At the hybrid DFT (HSE06) level, Rh3Sn2Y [#183] shows an average DOS within approximately ±0.2 eV of the Fermi level of 0.200 states/eV per atom.